At the HSE06 level, SnCdCuAgSeS3 (P1) (under biaxial strain of +3% in the (010) plane) shows a calculated direct gap Eg,dir of 0.995 eV, a strain energy Es of 9.590 meV/atom and a ⟨σ∥⟩ (tension positive) of 2.127 GPa.